Co2Hf3Si4 (cobalt hafnium silicide) (C2/m) | v2-sregTM | density of electronic states g(E) within roughly 0.2 eV on either side of the Fermi level: 0.560 states/eV per atom
Ti6CSb2 (Fm-3m) | GGA-PBEsol | density of electronic states g(E) within roughly 0.2 eV on either side of the Fermi level: 0.989 states/eV per atom | Voigt–Reuss–Hill shear modulus: 28.64 GPa | aggregate Young's modulus Y (VRH): 80.59 GPa | elastic stiffness coefficient c11: 149.2 GPa | elastic stiffness coefficient c12: 141.2 GPa | elastic stiffness coefficient c44: 77.49 GPa
WPd5Cu4 intermetallic (P4/mmm), (110) face, 3.9 Å film | HSE | density of electronic states g(E) within roughly 0.2 eV on either side of the Fermi level: 0.418 states/eV per atom
MnPt2Al intermetallic (P4/mmm), (110) face, 16.1 Å film | GGA-PBEsol (remark: not the ground state) | density of electronic states g(E) within roughly 0.2 eV on either side of the Fermi level: 0.415 states/eV per atom | degree of spin polarisation around EF: -14.91 % | maximum spin magnetic moment on a single atom: 4.198 μ_B
WMo8 intermetallic (I4/mmm), (100) face, 9.4 Å film | r²SCAN | density of electronic states g(E) within roughly 0.2 eV on either side of the Fermi level: 0.916 states/eV per atom
HfIn2 intermetallic, (010) surface slab, about 14 Å thick, with Cd for the outermost In | r²SCAN | density of electronic states g(E) within roughly 0.2 eV on either side of the Fermi level: 0.526 states/eV per atom
Pt2NiAl4 intermetallic (R-3m), (10-10) face, 4.8 Å film | r²SCAN | density of electronic states g(E) within roughly 0.2 eV on either side of the Fermi level: 0.402 states/eV per atom
Pd2Au3In2 (C2/m) | GGA-PBEsol | density of electronic states g(E) within roughly 0.2 eV on either side of the Fermi level: 0.303 states/eV per atom
Zr6PdTe2 (zirconium palladium telluride) (P-62m), (10-10) face, 6.7 Å film | HISS | density of electronic states g(E) within roughly 0.2 eV on either side of the Fermi level: 1.250 states/eV per atom
TaNbMo2 (Cmm2), (010) surface, 6.9 Å film | GGA-PBEsol | density of electronic states g(E) within roughly 0.2 eV on either side of the Fermi level: 1.005 states/eV per atom
LaYAl2 (P4/mmm) | HSE | density of electronic states g(E) within roughly 0.2 eV on either side of the Fermi level: 0.331 states/eV per atom | mean magnitude of the group velocity on the Fermi surface: 5.853 10⁵ m/s
Cu4Si (copper silicide) (I4/m), (110) face, 11.9 Å film | GGA-PBEsol | density of electronic states g(E) within roughly 0.2 eV on either side of the Fermi level: 0.317 states/eV per atom
Sc5Bi4Se, (001) film, about 15 Å thick (on the ordered crystal's own axes) | BLYP | density of electronic states g(E) within roughly 0.2 eV on either side of the Fermi level: 0.314 states/eV per atom
Pd5Sn intermetallic (C2/m) | HSE | density of electronic states g(E) within roughly 0.2 eV on either side of the Fermi level: 0.369 states/eV per atom
Ta2Rh (I4/mcm), (100) surface, 12.5 Å film | optB88-vdW | density of electronic states g(E) within roughly 0.2 eV on either side of the Fermi level: 0.974 states/eV per atom
FeRh5Ga4 (P4/mmm), (101) surface, 11.7 Å film | HSE | density of electronic states g(E) within roughly 0.2 eV on either side of the Fermi level: 0.166 states/eV per atom | degree of spin polarisation around EF: -1.55 % | maximum spin magnetic moment on a single atom: 3.701 μ_B
Mg5LaY2 (I4/mmm), (100) surface, 10.6 Å film | GGA-PBEsol | density of electronic states g(E) within roughly 0.2 eV on either side of the Fermi level: 1.159 states/eV per atom
Rh2Pd7 intermetallic (P-31m) | GGA-PBEsol | density of electronic states g(E) within roughly 0.2 eV on either side of the Fermi level: 2.021 states/eV per atom | Voigt–Reuss–Hill shear modulus: 73.56 GPa | aggregate Young's modulus Y (VRH): 198.8 GPa | elastic stiffness coefficient c11: 338.0 GPa | elastic stiffness coefficient c12: 178.9 GPa | elastic stiffness coefficient c13: 155.4 GPa
Sc2SbTe (P63/mmc), (11-20) surface, 10.2 Å film | r²SCAN | density of electronic states g(E) within roughly 0.2 eV on either side of the Fermi level: 0.562 states/eV per atom
CaPdAs2 (calcium palladium arsenide) (Cmcm), (001) face, 9.3 Å film | r²SCAN | density of electronic states g(E) within roughly 0.2 eV on either side of the Fermi level: 0.522 states/eV per atom
Nb3W intermetallic (R-3m), (0001) face, 3.7 Å film | HISS | density of electronic states g(E) within roughly 0.2 eV on either side of the Fermi level: 0.733 states/eV per atom
Sr2Au2Al intermetallic (Fdd2), (100) face, 5.4 Å film | r2SCAN+D4+SOC | density of electronic states g(E) within roughly 0.2 eV on either side of the Fermi level: 0.689 states/eV per atom
Ir6Al2B, (111) film, about 9 Å thick (on the ordered crystal's own axes), with Ga for the outermost Al | r²SCAN | density of electronic states g(E) within roughly 0.2 eV on either side of the Fermi level: 0.820 states/eV per atom
RuIr2Cu2Al4 intermetallic (I-4m2), (100) face, 8.1 Å film | r²SCAN | density of electronic states g(E) within roughly 0.2 eV on either side of the Fermi level: 0.530 states/eV per atom